Calculated properties

Ti<sub>2</sub>RuIr<sub>2</sub>Ge<sub>2</sub> (R3m)
functional: DD-RSH-CAM with spin-orbit coupling
computed bandgap: 0.92 eV

tetragonal zinc metaborate (ZnB₂O₄) (I4̄)
functional: r2SCAN+U
magnetic moment per atom: 0.00 μ_B/atom

Dy<sub>2</sub>O<sub>3</sub> (R-3m)
functional: r2SCAN
remark: 4f levels left out
computed bandgap: 4.05 eV
measured: Dy2O3 (Ia-3): band gap 5.0 eV

Ac<sub>3</sub>BC<sub>2</sub>N (P2/m)
functional: r2SCAN
G: 36 GPa
Young's modulus (Y): 95 GPa